Q: What does DFT (r2SCAN) give for B substituting for Si at the metastable form of the coincidence interface of C54 TiSi2(001) with N-terminated TiN(111) (one solute atom in 1.38 nm², cells matched 7:19 at the surfaces, in-plane twist 4.2°, TiN strains -3.1% and -3.6%, abc setting ordered shortest to longest) (remark: not checked against measurements; an idealized interface, with no sites tried inside the TiN; the clean interface may be only metastable; the solute relaxes over 1 Å off that site)?
A: The segregation energy at the most stable site, relative to a substitutional site in bulk TiSi2 (negative = favorable segregation) is -1.69 eV.